Simulation summary

Crystal & Space group & System & Method & Remark & Result \\
\hline
bare α-Al2O3(0001) & - & reaction AlCl3(N2H4)2* + 3 H* (on O) → Al vacancy holding 3 H + AlCl3(N2H4)2(g) at a top Al atom (originally bonded to 3 O), 1.37 nm² cell & r2SCAN+rVV10 & not checked against measurements; a state may be metastable & desorption energy (E$_{des}$) of the etch product 4.03 eV \\
hydroxylated (0001)-oriented wurtzite ZnO surface with 5.6 × 10¹⁴ bridging OH/cm² & - & band of the Zn-O stretch of O bonded to Mo and Zn (2 modes per cell) at the reacting site after the step O-H* + MoO2Cl2 → O-MoO2Cl* + HCl, 1.1 nm² supercell & r2SCAN+rVV10 & such values missed their lab check in r2SCAN+rVV10; the slab has an unscreened polarization field; the product may have lower forms & ω$_{harm}$ (intensity-weighted mean) 424 cm⁻¹; harmonic wavenumber after deuteration (H → D) 424 cm⁻¹ \\
amorphous InGaZnO_x (In/Ga/Zn molar ratio 1/2/1) & - & O atom (neighbours Ga at 1.82 Å (which has 4 O), In at 2.12 Å (6 O), In at 2.19 Å (5 O)), pristine, quenched model 8, 1 eV broadening, energies calibrated against the measured ZnO peak & LAK with a full core hole on r2SCAN geometries & not checked against measurements; a learned potential made the glass & O K-edge XAS peak cross-section (1st of 3 peaks) 0.96 Mb; O K-edge absorption cross section at the 2nd of 3 peaks 0.87 Mb; maximum cross-section of the 3rd of 3 peaks in the O K-edge absorption spectrum 0.38 Mb \\
CH3NC(CH2)NCH2 adsorbed on Al/Cu-terminated η2-CuAl(001) (axes b < c < a) & - & - & RPBE//rev-vdW-DF2 & the same calculation in rev-vdW-DF2 missed its lab check & formation energy relative to CH$_4$(g), NH$_3$(g) and H$_2$(g) 5.55 eV \\
CH$_3$C(O)CHC(CH$_2$)O* → CH$_3$C(O)CHCCH$_2$* + O* elementary reaction on Si-terminated IrSi ((011) facet, axes b < a < c) with an Si precoverage of 15.3 per nm² & - & 1.57 nm² surface supercell & RPBE//rev-vdW-DF2 & the surface itself rearranges; an adsorbed state may be short-lived; the barrier may be too high, as the path starts above the reactants' lowest state; the layer is metastable & activation energy from the adsorbed reactant 1.27 eV \\
β-Si$_3$N$_4$(0001) (6.0 NH$_2$/nm², 6.0 NH/nm²) & - & C atom (in a molecule with no bond to the surface; bonded to 2 H, N and C; one of 8 alike) of intact adsorbed Hf(NEt2)4, adsorption density 0.67 nm⁻² & PBEsol ΔSCF on r2SCAN+rVV10 geometries & its lab check passed, but had no case like this & E$_B$(C 1s) (adsorbate-free surface E$_{vac}$ = 0, calibrated to one experimental line) 289.68 eV \\
interstitial V in amorphous WSi$_2$ & - & initially placed in the largest voids and relaxed, averaged over sites & r²SCAN & this method missed its lab check; a learned potential made the glass; single hops understate the barrier to diffusion & activation energy of the lowest-barrier elementary jump 1.36 eV; saddle-point solution energy of the lowest-barrier hop vs. bulk V 0.66 eV \\
wurtzite GaN & P63mc & B on Ga's site next to In on Ga's site, charge +1, spin 1/2, about C1 symmetry, nucleus: Ga with 4 N at 1.93 to 1.95 Å, 1.93 Å from the atom with the most spin, the higher in isotropic coupling's size of 2 such & PBEsol on HSE06 geometries & - & ⁶⁹Ga nuclear quadrupole coupling eQV_zz/h 11.5 MHz; Voronoi spin population of the atom -0.001 electrons \\
reaction Rh(EtCp)(cod)* → Rh(EtCp)* + cod* on Rh(111) precovered with 7.6 O per nm² & - & 1.57 nm² cell, cod: 1,5-cyclooctadiene & RPBE//rev-vdW-DF2 & the layer has a lower arrangement that the search missed; the search may have missed a lower arrangement of the layer; the path may rise further; only an estimate, as no saddle converged & apparent activation energy relative to the gas-phase reactant 1.75 eV \\
an NbOI2-type monolayer of TaOClI (Cl above, I below) & - & relaxed from a polar start & PBEsol with spin-orbit coupling & not checked against measurements; it has no polar well & calculated band gap 0.8 eV \\
α-quartz SiO$_2$ & - & K$_{\mathrm{i}}$, charge 0, spin 1/2, about C1 symmetry, nucleus: Si with 4 O at 1.68 to 1.75 Å, with the most spin & PBEsol on HSE06 geometries & this charge is never the stable one; the isotropic part lacks core polarization & ²⁹Si isotropic hyperfine coupling constant -1083 MHz; anisotropic ²⁹Si hyperfine constant b (A∥ = a + 2b) -37.8 MHz \\
Cl adsorbed on clean Au(100), coverage 8.9 nm⁻² & - & surface unit cell of 1.34 nm² & r2SCAN+rVV10 & a rebuilt layer, which a real surface needn't reach; from a provisional projection & mean ICOHP per Cl–Au bond, added Cl with 2 Au neighbours -1.71 eV; average Cl–Au ICOBI of added Cl atoms coordinated to 2 Au 0.28 \\
hexagonal Ta$_5$N$_6$ & P6$_3$/mcm & migration of the manganese interstitial & r²SCAN & - & Bader charge on Mn at the saddle point 1.38 e; m_Mn at the TS 4.08 μ_B; V$_{rel}$ (saddle point) 12.3 Å3; minimum Mn-N distance at the transition state 2.15 Å \\
reaction RuCl₄* → RuCl₃* + Cl* on Ru/Si-terminated CsCl-type RuSi(110) precovered with 14.4 Si per nm² & - & in-plane cell area 0.97 nm² & harmonic transition-state theory on optB88-vdW//rev-vdW-DF2 & the same calculation in rev-vdW-DF2 missed its lab check on clean surfaces' barriers; no saddle was found on the path; further bonds break past the saddle & base-10 logarithm of the forward reaction rate constant in s⁻¹ at 200 °C -16.9; base-10 logarithm of the forward reaction rate constant in s⁻¹ at 300 °C -11.3; base-10 logarithm of the forward reaction rate constant in s⁻¹ at 400 °C -7.4; log10 of the reaction probability per gas-surface collision at 300 °C 0.0 \\
clean Pt(111) single-crystal surface & - & ordered monolayer of the alcohol C4H10O (R-OH → RO* + ½ H2, R = butyl), surface density 3.75 molecules per nm², 1 in each cell & BEEF-vdW on rev-vdW-DF2 geometries & this kind of calculation missed its lab check; such changes were mostly too negative & ΔWF upon coating -0.83 eV \\
Si dangling bond back-bonded to two Si and one O near the interface of the HfO$_2$/SiO$_2$/Si(001) stack & - & 0.6 Å into the Si from interface 1, the upper (001) face of Si against SiO2, total charge 0, reaction: Si-H + H2O → Si-OH + H2 & r2SCAN+rVV10 & one path at one site in one model; r2SCAN's zero-point terms may not suit the hybrids; not checked against measurements & saddle-point energy measured from the neutral passivated site and a gas-phase H$_2$O molecule at infinite separation 1.39 eV \\
complexation equilibrium [GaI(H$_2$O)$_5$]²⁺ + I⁻ ⇌ [GaI$_2$(H$_2$O)$_4$]⁺ + H$_2$O in water & - & - & PBE0-D3(BJ)/SMD//B3LYP-D4 with 12 explicit outer waters & the same calculation in ωB97M-V/SMD missed its lab check; the method's mean absolute error on like measurements is 3.3 log units & binding constant expressed as log10 K at 25 °C -4.1 \\
cubic La$_2$O$_3$ & Ia-3 & Au$_{\mathrm{i}}$ & r²SCAN & this charge state isn't settled & shortest Au–O bond length, q = +5 2.06 Å; shortest Au–O bond length, q = +4 2.06 Å; shortest Au–O bond length, q = -2 2.54 Å; shortest Au–O bond length, q = -3 2.55 Å \\
amorphous In-Ga oxide (In:Ga = 1:2) & - & O atom (neighbours Ga at 1.81 Å (which has 4 O), Ga at 1.87 Å (6 O), Ga at 1.93 Å (5 O)), defect-free, quenched sample 2, 1 eV broadening, energy scale calibrated to ZnO's measured peak & r2SCAN with half a core hole & such values missed their lab check; a learned potential made the glass & onset energy of the oxygen K-edge NEXAFS spectrum at the 0.25 Mb level 533.27 eV; centroid energy of the O K-edge absorption spectrum between 528 and 548 eV 539.77 eV; 1st peak energy in O K-XANES (of 4 peaks) 536.2 eV; O K-edge XAS peak position (peak 2 of 4) 538.9 eV; oxygen K-edge NEXAFS peak position (3rd peak out of 4) 541.1 eV; O K-edge NEXAFS peak position (4th of 4) 543.3 eV \\
amorphous InGaZnO_x (In/Ga/Zn molar ratio 10/1/1) & - & O atom (bonded to 2 In and 1 Ga; 3.59 Å from the defect) at an O vacancy with one H 2.7 Å away (charge -1; as H on metal; the missing O was bonded to 3 In; the metals nearest to the vacant site are Ga at 1.6 Å, In at 2.1 Å, In at 2.1 Å, In at 2.2 Å and In at 3.9 Å) & HSE06 on r2SCAN geometries & such values missed their lab check; a learned potential made the glass; it may ionize in a larger cell; metals trap two of the electrons, and in HSE06 such forms are almost never as stable as charge +1 & ¹⁷O QCC (C_Q) 4.76 MHz \\
InGaZnO4 (R3m) with H on 1% of the O sites (4.9×10²⁰ cm⁻³) & - & crystal with Ga and Zn in separate layers, periodic array of neutral dopants, site beside 1 Ga and 3 Zn, at the undoped r2SCAN lattice, no spin-orbit coupling & TASK on r2SCAN geometries & not checked against measurements & calculated undoped band-gap energy E$_{g0}$ 2.669 eV \\
cubic HfC & Fm-3m & Nb$_{\mathrm{Hf}}$, rich limits from the elemental reference phases or the onset of spontaneous vacancy formation, neglecting secondary compound phases & RPBE on r2SCAN geometries & not checked against measurements & Nb impurity formation energy in the Hf-rich limit, referenced to bulk Nb -0.28 eV; Nb impurity formation energy in the C-rich limit, referenced to bulk Nb -1.40 eV \\
initially bare anatase TiO2(001), after adsorbing 10.9 HBr per nm² & - & 1.28 nm² cell & r2SCAN+rVV10 & a lower structure may exist; a rebuilt layer, which a real surface needn't reach; the starting surface has a lower form & average Bader atomic charge before the modification, for lifted surface Ti bonded to 3 of the added Br 2.29 e; average Bader charge after modification on lifted surface Ti bonded to 3 added Br 1.99 e; average length of the intact Ti–O back bonds before surface modification (lifted surface Ti bonded to 3 added Br) 1.936 Å; final mean length of the Ti–O back bonds that survive modification, for surface Ti lifted and bonded to 3 added Br 1.747 Å \\
Mg-substituted m-phase Hf$_{0.25}$Zr$_{0.75}$O$_2$ (P21/c) with a Mg cation fraction of 6.25% and a compensating O-vacancy fraction of 3.12% & - & no applied stress, one SQS realization with cell contents Zr$_{23}$Hf$_7$Mg$_2$O$_{62}$ & GGA-PBEsol & not checked against measurements & short lattice constant of the pseudocubic cell 5.128 Å; intermediate edge length of the pseudocubic cell 5.170 Å; long-axis lattice parameter of the pseudocubic cell 5.291 Å \\
monoclinic HfO$_2$ & P2$_1$/c & Si$_{\mathrm{Hf}}$–Si$_{\mathrm{Hf}}$ center, defect charge +1, C1 point symmetry & PBEsol at r2SCAN's lattice & - & mean Si–O distance (3 O neighbours) at the defect Si with the shorter distance to its nearest O, 96-site cell, 1 k-point 1.674 Å; mean distance from Si to 4 O neighbours for the defect's Si with the longer distance to its nearest O, 96-site cell, one k-point 1.761 Å \\
amorphous InGaZnO_x (In/Ga/Zn molar ratio 2/1/2) & - & Zn atom (bonded to 4 O at 1.85 to 2.08 Å), non-defective cell, melt-quench realization 5 & r²SCAN & such values missed their lab check; a learned potential made the glass & ⁶⁷Zn C_Q -30.3 MHz; asymmetry parameter of the nuclear quadrupole interaction 0.59 \\
orthorhombic MgZnO$_2$ & Pmc2$_1$ & P$_{\mathrm{Zn}}$, alloy with an ordered atomic arrangement & r2SCAN with HSE06 band edges & an unsure finite-size correction; the host's gap may be too narrow & trap level E$_t$ − E$_v$ (3+/1+) 3.14 eV; trap depth E$_c$ − E$_t$ (3+/1+) 0.72 eV \\
surface step Al(C$_2$H$_5$)$_2$Cl* → Al(C$_2$H$_5$)Cl* + C$_2$H$_5$* on Al-terminated ZrAl$_3$(110) with the D0₂₃ structure & - & - & rev-vdW-DF2 & this method puts whole depositions too far uphill & ΔE$_r$ (each adsorbed species calculated separately) -0.06 eV \\
ordered inverse spinel Zn$_2$SnO$_4$ & P4$_1$22 & As$_{\mathrm{Zn}}$, Wyckoff site 4a, coordination number 6 with O ligands, mean distance 2.13 Å, optimal growth conditions for this dopant, elemental-referenced chemical potentials 0 eV (As) and -1 eV (Zn) & r2SCAN with HSE06 band edges & not checked against measurements & formation energy in the +2 charge state with the Fermi level at the valence band maximum -2.86 eV; formation energy in the +1 charge state with the Fermi level at the valence band maximum -1.05 eV \\
otherwise clean GaAs(111)B-2×2 & - & reaction C(CH3)3* → H* + CH2C(CH3)2(g) (β-hydride elimination; the group's β H atom goes to the As atom that bore the alkyl) at two atoms of one trimer (As-C(CH3)3 and bare As), surface cell area 1.66 nm² & HSE06-D3(BJ)//r2SCAN+rVV10 & not checked against measurements; other bonds change too & desorption energy of the volatile product 0.43 eV \\
second transition state in the aqueous cleavage of the Si-Si bond of SiH(OH)-SiH2 in the ring SiH(OH)(SiH2)5 (a cluster model of amorphous silicon) by HF2⁻ & - & 3 further explicit waters, etchant at 1 mol/L, associative path; at this point: Si-Si breaks & ωB97M-V/SMD//B3LYP-D4 & - & Wiberg bond order between the central Si and the leaving Si 0.17; charge of the central Si in Knizia's intrinsic atomic orbital scheme 1.24 e; IAO charge on the leaving Si -0.33 e \\
dissociation of Mo(NH$_2$)(CO)$_5$* into Mo(NH$_2$)(CO)$_4$* and CO* on Mo/N-terminated β-Mo$_2$N(001) & - & - & rev-vdW-DF2 & this method missed its lab check; only an estimate, as no saddle converged & activation energy from the adsorbed reactant 0.08 eV \\